Calculated properties

Calculations on a suspended (100)-oriented film, 1.22 nm in thickness, of cubic PtAl intermetallic (P2$_{1}$3, No. 198) (thickness: 10 atomic layers, both terminations: Al/Pt, cut 0.92 Å above the next Al/Pt layer, top-face adsorbate: O (ordered, 4.2 atoms/nm²), T: 300 K, current: in-plane <100> axis of higher conductance, projection: atomic spheres) with r²SCAN yield a layer-resolved ballistic conductance fraction (layer 6 from the top, mixed Al–Pt plane) of 8.9 %, a layer-resolved ballistic conductance fraction (layer 7 from the top, mixed Al–Pt plane) of 8.2 %, a layer-resolved ballistic conductance fraction (layer 8 from the top, mixed Al–Pt plane) of 7.7 %, a layer-resolved ballistic conductance fraction (layer 9 from the top, mixed Al–Pt plane) of 11.3 % and a layer-resolved ballistic conductance fraction (layer 10 from the top, mixed Al–Pt plane) of 10.9 %.

Calculations on an excess Co atom in non-crystalline Hf$_{2}$Si$_{2}$O$_{5}$N$_{2}$ (Fermi level at the middle of the band gap) with HSE06 on r²SCAN geometries (remark: not checked against measurements; a learned potential made the glass) yield a most stable charge state of 2 e.

With ωB97M-V//ωB97X-D3(BJ), we obtain for the gas-phase ion-pair formation e⁻ + TaCl3(OiPr)2 → TaCl3(OiPr)⁻ + OiPr⁺ (rearranged) + e⁻ (remark: not checked against measurements; spin-contaminated) a thermochemical threshold E$_{th}$(0 K) of 8.26 eV.

With PBEsol, we obtain for the Ba$_{3}$Hf$_{2}$O$_{7}$ member of the Ruddlesden-Popper homologous series ((001) thin film under -2% biaxial strain, SG Ccce) (remark: not checked against measurements) a lowest optical phonon frequency at q = 0 (24-atom cell, no non-analytic correction) of 61 cm-1 and a Gamma-point frequency of the top optical branch (24-atom cell, nonanalytic term omitted) of 851 cm-1.

With harmonic transition-state theory on r²SCAN+rVV10//rev-vdW-DF2, we obtain for the reaction SiHCH3* → CH3* + SiH* on Si-terminated Mo5Si3(110) (remark: the same calculation in rev-vdW-DF2 missed its lab check on barriers) a log10 of the rate constant of the forward reaction in s⁻¹ at 200 °C of -4.1, a log10 of the rate constant of the forward reaction in s⁻¹ at 300 °C of -1.2, a log10 of the rate constant of the forward reaction in s⁻¹ at 400 °C of 0.8 and a 300 °C reverse rate constant per site at unit coverages, log10(k/s⁻¹) of 1.3.

With r²SCAN+rVV10, we obtain for a gain peak (mostly the antisymmetric C-H stretch of CH3 bonded to N) in the infrared difference spectrum (after less before, reacting groups only, field normal to the surface, 20 cm-1 line width) of the step Hf-O-H* + SiH(NMe2)3 → Hf-O-SiH(NMe2)2* + HNMe2 (earlier: HfCl4 binds at O-H and loses Cl as HCl, then H2O replaces the grafted group's Cl with OH, releasing HCl (three times)) on (101) surface of α-cristobalite SiO$_{2}$ with 4.9 Q³ silanols/nm² (computational cell 1.6 nm² in area) (remark: such values missed their lab check in r2SCAN+rVV10; the product may have lower forms) a vibrational frequency in the harmonic approximation of 3046 cm-1.

With ωB97M-V//r²SCAN+rVV10, we obtain for the ligand transfer F* + BCl3 → Cl* + BFCl2, which hands Cl to a top Sc atom (originally bonded to 5 F; already with 1 Cl in place of as many F) on 5-fold site on the ScF$_{3}$(100) surface (periodic surface cell, 1.62 nm² in area) (remark: r2SCAN+rVV10 missed its lab check on barriers; a higher saddle may lie on the way; a lower path may exist; other bonds change too; the barrier may be largely the molecule's release from another site; the product has a lower form; the saddle covers only part of the step; the saddle may be that of another motion) an effective barrier including desorption, defined as the largest rise from any state to a later state of 1.48 eV.

Calculations on the W$_\text{Hf}$-Ca$_\text{Hf}$ complex in monoclinic hafnia (charge 0, atom: O with 1 W at 1.83 Å, 1 Hf at 2.19 Å and 1 Ca at 2.42 Å, 1.8 Å from the defect) with r²SCAN yield a ground-state q$_{Bader}$(O) of -1.11 e and a Bader charge difference Δq of O (defective minus pristine crystal) of 0.18 e.

Calculations on an O atom (bonded to 1 In, 1 Ga and 1 Zn; 2.78 Å from the defect) at an O vacancy with one H 3.4 Å away (charge -1; as H on metal; the missing O was bonded to 3 In and 1 Ga; the metals nearest to the vacant site are Ga at 1.5 Å, Zn at 1.9 Å, Ga at 2.2 Å, Zn at 3.2 Å and Ga at 3.3 Å) in non-crystalline InGaZnO$_{4}$ with r²SCAN (remark: such values missed their lab check; a learned potential made the glass; metals trap two of the electrons, and in HSE06 such forms are almost never as stable as charge +1) yield a ¹⁷O quadrupole coupling constant (C_Q) of 5.24 MHz and an electric field gradient asymmetry parameter of 0.28.

Calculations on an In atom (bonded to 6 O; 3.50 Å from the defect) at interstitial H (charge +1; as a hydroxyl; nearest metals In at 2.6 Å, In at 2.6 Å, In at 2.8 Å, Ga at 2.8 Å and Ga at 3.0 Å) in amorphous In-Ga oxide (In:Ga = 2:1) with r²SCAN (remark: not checked against measurements; a learned potential made the glass; without the cell's charged background, about 0.2 eV higher per unit of positive charge; with the core hole its sign may differ) yield an initial-state In 1s binding energy relative to the average for indium in the defect-free film of -0.17 eV and an initial-state In 1s core-level shift (CLS) from the same atom's binding energy in the pristine structure of 0.12 eV.

Calculations on gaseous EtSH (name: ethanethiol) with binary-encounter-Bethe (BEB) theory on G0W0 levels//ωB97X-D3(BJ) (remark: not checked against measurements) yield an electron-impact ionisation rate coefficient for Maxwellian electrons at kT = 2 eV of 3.1e-16 m³/s, an electron-impact ionisation rate coefficient for Maxwellian electrons at kT = 3 eV of 2.4e-15 m³/s, an electron-impact ionisation rate coefficient for Maxwellian electrons at kT = 5 eV of 1.5e-14 m³/s and an electron-impact ionisation rate coefficient for Maxwellian electrons at kT = 10 eV of 7.5e-14 m³/s.

With ωB97M-V/C-PCM//B3LYP-D4, we obtain for the breaking of the Si–F bond in Si(OH)$_{3}$-F by aqueous OH⁻ (1 explicit waters beyond the reactants, c(etchant) = 1 mol/L, associative) (remark: this method missed its lab check; with so few waters the barrier may be far off) a maximum Gibbs energy rise from the reactants or any minimum to a later transition state at 25 °C of 40.1 kJ mol⁻¹ and a log10(k$_{Eyring}$/s⁻¹) per bond at 25 °C with 1 mol/L etchant of 5.8.

Calculations on one helium atom introduced into the amorphous WSi$_{2}$ structure (in one cell, at the most stable site, with nearby atoms Si 2.41, Si 2.53, Si 2.55, Si 2.69, Si 2.70, Si 2.71, W 2.95, W 3.05, W 3.32, W 3.44, W 3.50 Å away) with r²SCAN (remark: a most stable site has a host atom moved to another place, and a lower one may have been missed; a learned potential made the glass) yield a frequency of the lowest of three localized He vibrations with the host held fixed of 425 cm-1, a vibrational wavenumber of He in the frozen host (intermediate of three modes) of 461 cm-1 and a highest of the three normal-mode frequencies of helium in a rigid host of 552 cm-1.

Calculations on one NH3 molecule in glassy GeSe$_{2}$ (in the limiting constriction of one cell, whose centre lies 2 Å from the nearest atom of the undistorted network, shortest contact 2.40 Å for H···Se) with rev-vdW-DF2 on r²SCAN+rVV10 geometries (remark: not checked against measurements; a learned potential made the glass; a lower path may be missing; counted from a lower form of the glass; the top is approximate, as no saddle converged) yield a diffusion activation energy E$_{D}$ (maximum along the most favourable pathway through the glass, measured from the most stable site) of 0.93 eV.

Calculations on the reactant complex of the gas-phase abstraction Al(CH3CH(CH3)O)(CH3)2 + NH2 → Al(CH3CH(CH2)O)(CH3)2 + NH3 (multiplicity = 2) with ωB97X-D3(BJ) yield a relative entropy at 298 K and 1 bar (vs. separated reactants) of -143.7 J/(mol K), an internuclear distance R(Al–N) of the additional bond between the two reactant fragments of 1.79 angstrom, a Mayer bond order of the additional Al–N bond between the two reactants of 1.16, an overall charge on the first reactant's atoms by Hirshfeld (stockholder) partitioning of 0.21 e and a total spin population on the atoms of the first reactant of 0.95.

With RPBE on r²SCAN geometries, we obtain for gold impurity atoms dissolved in hexagonal tungsten carbide (P$\bar{6}$m2, No. 187) (chemical potentials bounded by the elemental phases or spontaneous vacancy formation, competing compounds not considered) (remark: the same calculation in r2SCAN missed its lab check) a W-rich equilibrium activation enthalpy of diffusion via V_W, with its most stable site as the zero of energy of 9.02 eV and an equilibrium E$_{a}$ for W-vacancy-assisted diffusion from the ground-state site, C-rich of 8.61 eV.